r2SCAN+rVV10 predicts that the reaction Si-Si + H2S → Si-SH + H-Si of one molecule with one Si-Si bond in hydrogenated amorphous silicon, with 10% H (modelled as H12Si108) (at one 2.29 Å bond picked as typical, with the attacked Si bonded to 1 H and 3 Si, and the leaving Si to 4 Si at angles of 103°, 113° and 123° to the bond) (remark: a learned potential made the glass; some cells of the glass have a lower form) has a ΔZPE of the pre-reaction complex (vs. free molecule + bare glass) of 0.07 eV. HSE06 ΔSCF on r2SCAN geometries predicts that an O atom (of a hydroxyl; neighbours In at 2.28 Å (which has 6 O), In at 2.29 Å (6 O), In at 2.45 Å (6 O); H at 0.996 Å; 1.0 Å from the defect) at interstitial H (charge -1; as a hydroxyl; nearest metals In at 2.6 Å, In at 2.8 Å, In at 2.8 Å, In at 2.8 Å and In at 2.8 Å) in a-InZnO (In:Zn = 5:1) (remark: a learned potential made the glass; it may ionize in a larger cell; metals trap two of the electrons, and in HSE06 such forms are almost never as stable as charge +1; includes a lasting rearrangement of the glass; without the cell's charged background, about 0.2 eV higher per unit of positive charge) has an O 1s core-level binding energy shift relative to the O average in the defect-free film of 1.13 eV. PBEsol gives the band of the antisymmetric Si-N stretch of NH bonded to two Si (2 modes per cell) at the reacting site before the step N-H* + HfBr4 → N-HfBr3* + HBr on β-Si3N4(0001) with 6.0 NH2 and 6.0 NH per nm² (1.5 nm² cell) (remark: not checked against measurements; less sure, as it couples to atoms that were held; rough, from few k-points) an infrared band strength per cell, summed over the two in-plane axes of 810 km/mol. PBEsol ΔSCF on r2SCAN+rVV10 geometries predicts that an O atom (in C2H7O3Si; bonded to H and Si; donating an H bond to O) of the adsorbed product of the step O-Si(OMe)3* + H2O → O-Si(OH)(OMe)2* + MeOH (earlier: Si(OMe)4 binds at O-H and loses OMe as MeOH) on OH-terminated amorphous SiO$_{2}$ (4.1 OH nm⁻²) (at a coverage of 0.69/nm²) (remark: not checked against measurements; one small patch, and a learned potential made the glass; the surface is metastable, as it has a lower form; the product may have lower forms) has a ΔE$_{B}$(O 1s) relative to O bound to 2 H in H$_{2}$O(g) of -1.94 eV. LAK on r2SCAN geometries predicts that an In atom (bonded to 6 O; 3.86 Å from the defect) at an O vacancy holding one H (charge -1; as H on metal; the missing O was bonded to 2 In and 2 Zn; nearest metals Zn at 1.8 Å, Zn at 1.9 Å, In at 2.4 Å, In at 3.1 Å and Zn at 3.5 Å) in amorphous In-Ga-Zn-O (In:Ga:Zn = 2:1:3) (remark: such values missed their lab check, which had only other elements; a learned potential made the glass; the structure isn't a minimum in HSE06; it may ionize in a larger cell; metals trap two of the electrons, and in HSE06 such forms are almost never as stable as charge +1; the sign means little, as η is near 1) has a C_Q(¹¹⁵In) of 166 MHz. r2SCAN gives silver (Ag) (space group Fm$\bar{3}$m) (stretched along [111], otherwise unconstrained) (remark: past the first instability in r2SCAN) a σ$_{true}$ at 10% tensile strain of 9.17 GPa, a σ$_{true}$ at 12.5% tensile strain of 10.4 GPa, a σ$_{true}$ at 15% tensile strain of 11.4 GPa, a σ$_{true}$ at 17.5% tensile strain of 12.0 GPa, a σ$_{true}$ at 20% tensile strain of 12.3 GPa and a σ$_{true}$ at 21.3% tensile strain of 12.4 GPa. r2SCAN predicts that interstitial Co in amorphous ZnSnO$_{3}$ (q = +2, midgap Fermi level, mean over the most stable site in each supercell) (remark: not checked against measurements; a learned potential made the glass; charge or spin leaves the guest in some cells) has a dissolution energy relative to bulk Co of -1.68 eV and a solution energy relative to a free Co atom of -6.30 eV. DD-r2SCAN gives $\mathrm{Cu_{i}}$ in corundum (alumina) (spin state with total moment 1 μB for defect charge 0 and 0 μB for defect charge -1, metastable form of the defect at charge 0) (remark: one charge is never the lowest (negative U)) a trap level E$_{t}$ − E$_{v}$ (0/-) of 7.84 eV and a trap depth E$_{c}$ − E$_{t}$ (0/-) of 2.31 eV. r2SCAN molecular dynamics predicts that one impact of a neutral 50 eV Ar atom on clean (100) surface of MgO (incident along the normal, aimed at a point 0.1 Å from the middle of the widest gap between the top atoms, on a line that passes 1.40 Å from O at the top and 1.45 Å from Mg at the top, slab at 0 K, depths below the host's highest atom, negative above it) (remark: the total energy wasn't well conserved; one trajectory, not a mean) has a kinetic energy of the target slab 0.8 fs into the simulation of 0.00 eV, a kinetic energy of the target slab 5 fs into the simulation of 0.00 eV, a kinetic energy of the target slab 9.2 fs into the simulation of 0.00 eV, a kinetic energy of the target slab 13.4 fs into the simulation of 0.02 eV, a kinetic energy of the target slab 17.8 fs into the simulation of 0.58 eV and a kinetic energy of the target slab 21.8 fs into the simulation of 4.75 eV. rev-vdW-DF2 gives the band of the symmetric Hf-N stretch of N bonded to two C and Hf (mixed with the rock of CH3 bonded to N; symmetric N-C stretch of CH3 bonded to N; one mode per cell) at the reacting site after the step O-H* + Hf(NMe2)4 → O-Hf(NMe2)3* + HNMe2 on AlN(10-10), with one OH on each top Al and one H on each top N (0.9 nm² cell) (remark: not checked against measurements; the product may have lower forms) an IR intensity per cell with the field normal to the surface of 4.9 km/mol. optB88-vdW on rev-vdW-DF2 geometries gives an ordered monolayer of the phosphonic acid C8H19O3P (R-PO(OH)2 → RPO3* + H2, R = octyl) on bare Pt(111) substrate (packing density 3.75 molecules/nm², 1 per supercell) (remark: not checked against measurements) a ΔE$_{rxn}$ per molecule (vs uncoated surface + gas, negative if favourable) of -0.70 eV. LAK on r2SCAN geometries predicts that a Zn atom (bonded to 4 O; to 5 O without the defect; 2.58 Å from the defect) at an O vacancy holding one H (charge +1; as H on metal; the missing O was bonded to 1 Ga and 3 Zn; nearest metals Ga at 1.7 Å, Zn at 2.0 Å, Zn at 2.1 Å, Zn at 2.6 Å and Zn at 3.4 Å) in amorphous In-Ga-Zn-O (In:Ga:Zn = 1:3:6) (remark: such values missed their lab check; a learned potential made the glass) has a C_Q (e²qQ/h) of ⁶⁷Zn of 13.9 MHz.